First-principles data

| compound | symmetry | functional | result |
|---|---|---|---|
| AlGeSc | Cmcm | r2SCAN | smallest principal value of the phonon-limited resistivity tensor at 300 K 16.03 μΩ-cm; ρ_max/ρ_min over crystal directions 1.89; ρ_ph(77 K) from Ziman's formula with r2SCAN 2.41 μΩ-cm; temperature coefficient of resistivity (TCR) due to electron-phonon scattering at 300 K, calculated with r2SCAN 0.381 % per K; Drude relaxation time at 300 K (r2SCAN) 14.3 fs; plasma energy ħω_p (r2SCAN) 4.07 eV |
| Heusler GaNi₂Sc | - | PBEsol | smallest principal value of the phonon-limited resistivity tensor at 300 K 18.86 μΩ-cm; ρ_max/ρ_min over crystal directions 1.00; line resistivity at 8 nm linewidth and 300 K (square cross-section) 24.9 μΩ-cm |
| B₄Ru₃ | P6₃/mmc | r2SCAN | smallest principal value of the phonon-limited resistivity tensor at 300 K 5.05 μΩ-cm; ρ_max/ρ_min over crystal directions 2.27; ρ_ph(77 K) from Ziman's formula with r2SCAN 0.40 μΩ-cm; temperature coefficient of resistivity (TCR) due to electron-phonon scattering at 300 K, calculated with r2SCAN 0.461 % per K; Drude relaxation time at 300 K (r2SCAN) 30.0 fs; plasma energy ħω_p (r2SCAN) 5.13 eV |
| Al₂Si₂Y | P3̄m1 | PBEsol | smallest principal value of the phonon-limited resistivity tensor at 300 K 10.06 μΩ-cm; ρ_max/ρ_min over crystal directions 9.36; ρ_ph(77 K) from Ziman's resistivity formula 1.82 μΩ-cm; phonon-limited (1/ρ)(dρ/dT) at T = 300 K 0.39 % per K; Drude relaxation time at 300 K 15.6 fs; plasma frequency (PBEsol) 4.68 eV |
| TcTi₂W₄ | I4/mmm | PBEsol | smallest principal value of the phonon-limited resistivity tensor at 300 K 6.69 μΩ-cm; ρ_max/ρ_min over crystal directions 2.04; ρ_ph(77 K) from Ziman's resistivity formula 0.98 μΩ-cm; phonon-limited (1/ρ)(dρ/dT) at T = 300 K 0.38 % per K; Drude relaxation time at 300 K 17.5 fs; plasma frequency (PBEsol) 5.88 eV |
| B₂HfMoTi | Amm2 | PBEsol | smallest principal value of the phonon-limited resistivity tensor at 300 K 11.60 μΩ-cm; ρ_max/ρ_min over crystal directions 2.87; ρ_ph(77 K) from Ziman's resistivity formula 1.70 μΩ-cm; phonon-limited (1/ρ)(dρ/dT) at T = 300 K 0.40 % per K; Drude relaxation time at 300 K 10.2 fs; plasma frequency (PBEsol) 5.54 eV |
| Al₂InY | P4/mmm | PBEsol | smallest principal value of the phonon-limited resistivity tensor at 300 K 9.03 μΩ-cm; ρ_max/ρ_min over crystal directions 1.24; line resistivity at 8 nm linewidth and 300 K (square cross-section) 24.3 μΩ-cm |
| NSc₂Tl | P6₃/mmc | PBEsol | smallest principal value of the phonon-limited resistivity tensor at 300 K 12.66 μΩ-cm; ρ_max/ρ_min over crystal directions 7.47; ρ_ph(77 K) from Ziman's resistivity formula 2.44 μΩ-cm; phonon-limited (1/ρ)(dρ/dT) at T = 300 K 0.39 % per K; Drude relaxation time at 300 K 13.9 fs; plasma frequency (PBEsol) 4.44 eV |
| B2 AlNi | - | PBEsol | smallest principal value of the phonon-limited resistivity tensor at 300 K 5.55 μΩ-cm; ρ_max/ρ_min over crystal directions 1.00; ρ_ph(77 K) from Ziman's resistivity formula 0.79 μΩ-cm; phonon-limited (1/ρ)(dρ/dT) at T = 300 K 0.37 % per K; Drude relaxation time at 300 K 16.9 fs; plasma frequency (PBEsol) 7.23 eV |
| SrRh2P2 | I4/mmm | PBEsol | smallest principal value of the phonon-limited resistivity tensor at 300 K 33.75 μΩ-cm; ρ_max/ρ_min over crystal directions 1.02; ρ_ph(77 K) from Ziman's resistivity formula 5.48 μΩ-cm; phonon-limited (1/ρ)(dρ/dT) at T = 300 K 0.37 % per K; Drude relaxation time at 300 K 7.6 fs; plasma frequency (PBEsol) 4.36 eV |
| CsLaHg4 | P6/mmm | r2SCAN | smallest principal value of the phonon-limited resistivity tensor at 300 K 42.71 μΩ-cm; ρ_max/ρ_min over crystal directions 6.08; ρ_ph(77 K) from Ziman's formula with r2SCAN 14.11 μΩ-cm; temperature coefficient of resistivity (TCR) due to electron-phonon scattering at 300 K, calculated with r2SCAN 0.34 % per K; Drude relaxation time at 300 K (r2SCAN) 6.6 fs; plasma energy ħω_p (r2SCAN) 3.54 eV |
| Cu₂I₂NaSr₂ | P6̄m2 | PBEsol | smallest principal value of the phonon-limited resistivity tensor at 300 K 19.46 μΩ-cm; ρ_max/ρ_min over crystal directions 20.60; line resistivity at 8 nm linewidth and 300 K (square cross-section) 36.1 μΩ-cm |
| LuSbTe | P4/nmm | PBEsol | smallest principal value of the phonon-limited resistivity tensor at 300 K 14.37 μΩ-cm; ρ_max/ρ_min over crystal directions 10.11; ρ_ph(77 K) from Ziman's resistivity formula 3.89 μΩ-cm; phonon-limited (1/ρ)(dρ/dT) at T = 300 K 0.35 % per K; Drude relaxation time at 300 K 13.4 fs; plasma frequency (PBEsol) 4.22 eV |
| Ca₅N | P3̄m1 | PBEsol | smallest principal value of the phonon-limited resistivity tensor at 300 K 13.35 μΩ-cm; ρ_max/ρ_min over crystal directions 3.75; line resistivity at 8 nm linewidth and 300 K (square cross-section) 29.3 μΩ-cm |
| BHf₂N | R3̄m | PBEsol | smallest principal value of the phonon-limited resistivity tensor at 300 K 16.95 μΩ-cm; ρ_max/ρ_min over crystal directions 1.81; ρ_ph(77 K) from Ziman's resistivity formula 1.96 μΩ-cm; phonon-limited (1/ρ)(dρ/dT) at T = 300 K 0.46 % per K; Drude relaxation time at 300 K 20.3 fs; plasma frequency (PBEsol) 3.48 eV |
| BeLi₂Si | P6₃/mmc | PBEsol | smallest principal value of the phonon-limited resistivity tensor at 300 K 14.45 μΩ-cm; ρ_max/ρ_min over crystal directions 3.99; ρ_ph(77 K) from Ziman's resistivity formula 1.13 μΩ-cm; phonon-limited (1/ρ)(dρ/dT) at T = 300 K 0.48 % per K; Drude relaxation time at 300 K 29.8 fs; plasma frequency (PBEsol) 2.92 eV |
| NiAs-type NiSb | - | r2SCAN | smallest principal value of the phonon-limited resistivity tensor at 300 K 7.65 μΩ-cm |
| CaFNiP | P4/nmm | PBEsol | smallest principal value of the phonon-limited resistivity tensor at 300 K 24.12 μΩ-cm; ρ_max/ρ_min over crystal directions 265.89; line resistivity at 8 nm linewidth and 300 K (square cross-section) 32.0 μΩ-cm |
| CTa | P6₃/mmc | PBEsol | smallest principal value of the phonon-limited resistivity tensor at 300 K 12.16 μΩ-cm; ρ_max/ρ_min over crystal directions 3.20; line resistivity at 8 nm linewidth and 300 K (square cross-section) 17.2 μΩ-cm |
| AuBiPbPt | P3m1 | r2SCAN | smallest principal value of the phonon-limited resistivity tensor at 300 K 14.58 μΩ-cm; ρ_max/ρ_min over crystal directions 1.70; ρ_ph(77 K) from Ziman's formula with r2SCAN 3.88 μΩ-cm; temperature coefficient of resistivity (TCR) due to electron-phonon scattering at 300 K, calculated with r2SCAN 0.34 % per K; Drude relaxation time at 300 K (r2SCAN) 7.0 fs; plasma energy ħω_p (r2SCAN) 6.43 eV |
| Ca₂GaPd₃ | R3̄m | PBEsol | smallest principal value of the phonon-limited resistivity tensor at 300 K 8.86 μΩ-cm; ρ_max/ρ_min over crystal directions 2.24; ρ_ph(77 K) from Ziman's resistivity formula 2.43 μΩ-cm; phonon-limited (1/ρ)(dρ/dT) at T = 300 K 0.35 % per K; Drude relaxation time at 300 K 17.2 fs; plasma frequency (PBEsol) 4.50 eV |
| ordered Sr₀.₅Ca₀.₅NiP | P6₃/mmc | r2SCAN | smallest principal value of the phonon-limited resistivity tensor at 300 K 12.14 μΩ-cm; ρ_max/ρ_min over crystal directions 88.19; ρ_ph(77 K) from Ziman's formula with r2SCAN 2.29 μΩ-cm; temperature coefficient of resistivity (TCR) due to electron-phonon scattering at 300 K, calculated with r2SCAN 0.38 % per K; Drude relaxation time at 300 K (r2SCAN) 12.9 fs; plasma energy ħω_p (r2SCAN) 4.58 eV |
| BePt₂ | I4/mmm | r2SCAN | smallest principal value of the phonon-limited resistivity tensor at 300 K 3.96 μΩ-cm; ρ_max/ρ_min over crystal directions 2.12; ρ_ph(77 K) from Ziman's formula with r2SCAN 0.84 μΩ-cm; temperature coefficient of resistivity (TCR) due to electron-phonon scattering at 300 K, calculated with r2SCAN 0.365 % per K; Drude relaxation time at 300 K (r2SCAN) 16.4 fs; plasma energy ħω_p (r2SCAN) 7.87 eV |
| L12 Au₃Li | - | PBEsol | smallest principal value of the phonon-limited resistivity tensor at 300 K 7.75 μΩ-cm; ρ_max/ρ_min over crystal directions 1.00; ρ_ph(77 K) from Ziman's resistivity formula 1.56 μΩ-cm; phonon-limited (1/ρ)(dρ/dT) at T = 300 K 0.35 % per K; Drude relaxation time at 300 K 16.8 fs; plasma frequency (PBEsol) 6.14 eV |
| AlPt₄SiZn | P4/mmm | r2SCAN | smallest principal value of the phonon-limited resistivity tensor at 300 K 3.19 μΩ-cm; ρ_max/ρ_min over crystal directions 1.73; ρ_ph(77 K) from Ziman's formula with r2SCAN 0.76 μΩ-cm; temperature coefficient of resistivity (TCR) due to electron-phonon scattering at 300 K, calculated with r2SCAN 0.364 % per K; Drude relaxation time at 300 K (r2SCAN) 24.3 fs; plasma energy ħω_p (r2SCAN) 6.74 eV |
| SScSi | P4/nmm | PBEsol | smallest principal value of the phonon-limited resistivity tensor at 300 K 10.24 μΩ-cm; ρ_max/ρ_min over crystal directions 20.36; ρ_ph(77 K) from Ziman's resistivity formula 1.23 μΩ-cm; phonon-limited (1/ρ)(dρ/dT) at T = 300 K 0.41 % per K; Drude relaxation time at 300 K 11.5 fs; plasma frequency (PBEsol) 5.33 eV |
| AuLu | Cmcm | PBEsol | smallest principal value of the phonon-limited resistivity tensor at 300 K 20.59 μΩ-cm; ρ_max/ρ_min over crystal directions 1.40; ρ_ph(77 K) from Ziman's resistivity formula 5.04 μΩ-cm; phonon-limited (1/ρ)(dρ/dT) at T = 300 K 0.342 % per K; Drude relaxation time at 300 K 11.2 fs; plasma frequency (PBEsol) 4.34 eV |
| B₂Ti₂Zn | Cmmm | PBEsol | smallest principal value of the phonon-limited resistivity tensor at 300 K 11.84 μΩ-cm; ρ_max/ρ_min over crystal directions 1.65; ρ_ph(77 K) from Ziman's resistivity formula 0.97 μΩ-cm; phonon-limited (1/ρ)(dρ/dT) at T = 300 K 0.47 % per K; Drude relaxation time at 300 K 25.8 fs; plasma frequency (PBEsol) 3.62 eV |
| CdInPt | P4/nmm | PBEsol | smallest principal value of the phonon-limited resistivity tensor at 300 K 5.90 μΩ-cm; ρ_max/ρ_min over crystal directions 1.21; line resistivity at 8 nm linewidth and 300 K (square cross-section) 16.9 μΩ-cm |
| A15 PtV₃ | Pm3̄n | PBEsol | smallest principal value of the phonon-limited resistivity tensor at 300 K 135.77 μΩ-cm; ρ_max/ρ_min over crystal directions 1.00; ρ_ph(77 K) from Ziman's resistivity formula 14.98 μΩ-cm; phonon-limited (1/ρ)(dρ/dT) at T = 300 K 0.38 % per K; Drude relaxation time at 300 K 4.6 fs; plasma frequency (PBEsol) 2.81 eV |
| RhSn | P6̄2m | r2SCAN | smallest principal value of the phonon-limited resistivity tensor at 300 K 2.29 μΩ-cm; ρ_max/ρ_min over crystal directions 19.35; ρ_ph(77 K) from Ziman's formula with r2SCAN 1.13 μΩ-cm; temperature coefficient of resistivity (TCR) due to electron-phonon scattering at 300 K, calculated with r2SCAN 0.35 % per K; Drude relaxation time at 300 K (r2SCAN) 27.6 fs; plasma energy ħω_p (r2SCAN) 5.34 eV |
| AlNa₂Si | P4/nmm | PBEsol | smallest principal value of the phonon-limited resistivity tensor at 300 K 10.79 μΩ-cm; ρ_max/ρ_min over crystal directions 10.41; ρ_ph(77 K) from Ziman's resistivity formula 2.63 μΩ-cm; phonon-limited (1/ρ)(dρ/dT) at T = 300 K 0.36 % per K; Drude relaxation time at 300 K 35.3 fs; plasma frequency (PBEsol) 3.00 eV |